First-principles data

| formula | symmetry | theory | ΔE_f [eV per atom] | measured |
|---|---|---|---|---|
| B2O4Pb | #60 | r2SCAN meta-GGA | -2.24 | B2O4Pb (phase not stated): formation enthalpy = -1556 kJ/mol (298 K) |
| BeBrCl3Li2 | #148 | r2SCAN meta-GGA | -1.77 | - |
| mercury tantalum sulfide (HgTaS2) | #194 | r2SCAN+rVV10 | -0.89 | - |
| ordered Hg0.5Cd0.5Se | #115 | r2SCAN+rVV10 | -0.47 | - |